Calculated properties

CH3CH2CH2CH2 adsorbate on Ir(111) by rev-vdW-DF2 -> shortest bond from adsorbate C to surface Ir 2.14 Å, C-C bond length within the adsorbate 1.52 Å, C-H bond length within the adsorbate 1.14 Å